Formula	Space group	System	Functional	Remark	Result
Ca2MnBiO6	C2/m	(010) surface, 8.3 Å film	HSE	not the ground state	net spin moment 0.3 μ_B/atom
Si₅C	P2/m	point defect V_C⁰, 48 atoms per supercell	HSEsol	-	density of states within about 0.4 eV of the Fermi energy 0.119 states/eV per atom
LiScPdSn	F-43m	(110) surface, 6.8 Å film	DFT-LDA	-	computed Eg 0.0 eV
In3Ga2AsNSb3	P1	-	SevenNet-l3i5+D3(BJ) (machine-learned potential)	-	speed of sound (shear waves, polycrystal) 1.725 km/s; Debye temperature ΘD from the average sound velocity 193.1 K
Hf₃SnSe₆Te₂	-	point defect Br_Te (next to 3 Hf) in a sheet, 1 of 6 replaced	r²SCAN	doubtful	WF 5.4 eV
ordered Hf₀.₅Ti₀.₅S₀.₂₅Se₁.₇₅	P3m1	-	rVV10	-	ΔHf -1.2 eV/atom
Hf₃CdHg₂Ga₆	C2/m	-	MVS	-	computed Eg 0.0 eV
(100) BaFeRhAs₂ surface	I4̄m2	d_slab = 4.0 Å	WC	doubtful	density of states within about 0.2 eV of the Fermi energy 0.822 states/eV per atom; spin polarisation of the electronic states near the Fermi level -26.65 %
(110) Hf₂Pt₂GaBi surface	I4̄2d	d_slab = 8.9 Å	r²SCAN	-	mean nearest-neighbour distance 2.626 angstrom; extent of the slab's atomic coordinates along the surface normal 7.481 angstrom; shortest interatomic distance 2.582 angstrom
(100) CoPd₂ surface	C2/m	d_slab = 4.8 Å	PBEsol+DMFT	-	largest paramagnetic-state d-shell local moment at long times 1.853 μB; largest instantaneous d-shell moment m_inst 2.005 μB; effective mass enhancement 4.620
Y₂OsNiSi₄	Pm	-	r2SCAN+rVV10	-	density of states within about 0.4 eV of the Fermi energy 0.435 states/eV per atom
HfIrGe	Pnma	point defect V_Ir⁰, 24 atoms per supercell	GGA-PBEsol	-	density of states within about 0.4 eV of the Fermi energy 0.529 states/eV per atom
TiFePt2	-	(100) film, about 8 Å thick ({110} on the underlying tetragonal axes), with Ni for the outermost Fe	GGA-PBEsol	doubtful	mean nearest-neighbour distance 2.591 angstrom; separation of the outermost nuclei along the surface normal 5.612 angstrom; dNN between a substituted site and the rest of the film 2.613 angstrom
(101̄0) ZrTiSn surface	P6̄2m	d_slab = 19.3 Å	HSE	-	computed Eg 0.0 eV
ordered Si₀.₅Ge₀.₅S₂	I4₁/a	-	RS-DDH	-	computed Eg 2.5 eV
Hf₄Ru₃Ir	-	(100) thin film, ~11 Å slab cut parallel to {110} of the cubic parent structure, with Pt occupying the outermost Ru sites	HSE	-	density of states within about 0.2 eV of the Fermi energy 0.288 states/eV per atom
Cu₂Al₃	P3̄m1	point defect Li_Al (6-fold site), 1 of 18 replaced	DFT-LDA	doubtful: it includes the strain energy of another functional's geometry	ΔE_sub -0.7 eV
scheelite-type SrMoO4	I41/a	Gd substituting for Mo, 1 in 4	HSE	-	computed largest energy gap near the Fermi level 2.108 eV; computed E_LUMO − E_HOMO 0.624 eV; total magnetization of the cell 4 μB; largest local magnetic moment (spin contribution) 6.765 μB
Ba₃In₂O₆	I4/mmm	point defect Zr_In, 1 of 6 replaced	r2SCAN+SOC	doubtful: it includes the strain energy of another functional's geometry	ΔE_sub -5.0 eV
(110) ordered Mg₂.₅Zn₀.₅Ga₂ surface	P4/mmm	d_slab = 4.7 Å	r²SCAN	-	WF 4.0 eV
BaSnNb₂O₈	P1̄	point defect V_O⁰ (site 1 of 3), 36 atoms per supercell	HSE	-	mean radial shift ⟨Δr⟩ of the defect's first neighbours (negative if inward) -0.322 angstrom; maximum host-atom displacement 0.394 angstrom
γ-GaSe	R3m	point defect Ca_Ga (site 1 of 2), 1 of 14 replaced	r2SCAN+rVV10	-	ΔE_sub -0.9 eV
In3Al2N3P2	Cm	(010) surface, 5.4 Å film	HSEsol	-	electron affinity 4.2 eV
Mo3VSe7Te	Cm	I substituting for Se (site 3 of 5), 1 in 28	r2SCAN+SOC	-	density of states within about 0.4 eV of the Fermi energy 0.365 states/eV per atom
Cd5HgS4Te2	P1	neutral Cd interstitial, 24-atom cell	GGA-PBEsol	-	maximum host-atom displacement 3.861 angstrom
ScNi₂P₂	I4/mmm	-	HSE	-	density of states within about 0.4 eV of the Fermi energy 0.228 states/eV per atom
Y₃Zn	Cmmm	-	GGA-PBEsol	-	mean atomic volume 26 Å^3/atom
(112̄0) ordered HfAs₀.₅P₀.₅ surface	P6₃/mmc	d_slab = 5.5 Å	HSE	-	computed Eg 0.0 eV
(100) TaGeSb surface	P4/nmm	d_slab = 11.1 Å	DFT-LDA	doubtful: it includes the strain energy of another functional's geometry	surface energy γ 1.7 J/m²
AgSbGa₂S₅	P3m1	-	rev-vdW-DF2	-	mean atomic volume 22 Å^3/atom
SrPbTi₂O₆	P1̄	point defect V_Ti⁰ (site 1 of 2), 40 atoms per supercell	r²SCAN	-	mean radial shift ⟨Δr⟩ of the defect's first neighbours (negative if inward) 0.544 angstrom; maximum host-atom displacement 2.645 angstrom
H₃OBr	R3m	-	HSE06+D3	-	mean atomic volume 14 Å^3/atom